Calculated properties

TaSiSb (space group P4/nmm) was studied in DFT (r2SCAN), where its formation energy equals -0.32 eV/atom.
Li2RuIn (space group F-43m) was studied in SevenNet-l3i5 (machine-learned potential), where its formation energy equals -0.04 eV/atom.